Simulation summary

PBE run on Ge1 Li2 S4 Sr1 (I-42m), +0.8% biaxial strain in the (001) plane finished: orientationally averaged effective hole mass (harmonic average) = 0.738 m0
PBEsol run on Mo1 S2 Te2 W1, two-dimensional (2D) nanosheet, +4.8% biaxial strain in its plane finished: orientationally averaged effective hole mass (harmonic average) = 3.106 m0, elastic strain energy = 53.40 meV per atom, average in-plane stress (tensile positive) = 5.291 N/m
PBEsol run on Al1 In1 Mg1 O4 (Imma), +2% uniaxial strain along [001], other dimensions held finished: orientationally averaged effective hole mass (harmonic average) = 1.480 m0, elastic strain energy = 3.113 meV per atom, σ (uniaxial, tension positive) = 4.825 GPa
PBEsol run on ordered Ge0.2Si0.8 (R3m), +2.25% shear strain between [11-20] and [1-100] (remark: doubtful: the gap is so narrow that the bands may be inverted) finished: orientationally averaged effective hole mass (harmonic average) = 0.190 m0
GFN1-xTB (tight binding) run on alpha-Si3N4, -1.5% uniaxial strain along [0001], other dimensions held (remark: doubtful) finished: orientationally averaged effective hole mass (harmonic average) = 2.562 m0
PBE run on ScGa2AlO6 (Cm), at 3 GPa finished: orientationally averaged effective hole mass (harmonic average) = 2.801 m0
optB88-vdW run on Cd3 S3 Se2 Zn2 (Cm) finished: orientationally averaged effective hole mass (harmonic average) = 0.252 m0
PBE run on Ge1 O6 Si2 (C222), +0.5% uniaxial strain along [001] (remark: doubtful) finished: orientationally averaged effective hole mass (harmonic average) = 2.992 m0
PBEsol run on ordered Al0.25In0.75P (P-43m), +2% uniaxial strain along [110] finished: orientationally averaged effective hole mass (harmonic average) = 0.221 m0, elastic strain energy = 2.746 meV per atom, σ (uniaxial, tension positive) = 1.821 GPa
PW91 run on Ba3 O9 Ti2 Zr1 (Cmmm), +0.8% uniaxial strain along [100] (remark: doubtful) finished: orientationally averaged effective hole mass (harmonic average) = 1.319 m0
PBEsol run on Al1 Cu2 O4 Sc1 (C2/m), +1% uniaxial strain along [010], other dimensions held (remark: doubtful) finished: orientationally averaged effective hole mass (harmonic average) = 5.128 m0
GLLB-SC run on Ga1 In1 Sc2 Se6 (R3), +1% biaxial strain in the (0001) plane finished: orientationally averaged effective hole mass (harmonic average) = 0.734 m0
PBEsol run on Rb2AgSbBr6 (Fm-3m), on the lattice of K2AgSbBr6 finished: orientationally averaged effective hole mass (harmonic average) = 0.295 m0
PBEsol run on ordered In0.2Al0.8P (R3m), -3% uniaxial strain along [0001] finished: orientationally averaged effective hole mass (harmonic average) = 0.383 m0, elastic strain energy = 8.327 meV per atom, σ (uniaxial, tension positive) = -4.067 GPa
PBE+D3(BJ) run on MgZn6Se7 (R3m), +1.6% biaxial strain in the (0001) plane, other dimensions held finished: orientationally averaged effective hole mass (harmonic average) = 0.301 m0
LDA run on Pb2ZrTiO6 (Pmm2), +2.25% shear strain between [100] and [001] (remark: doubtful) finished: orientationally averaged effective hole mass (harmonic average) = 0.485 m0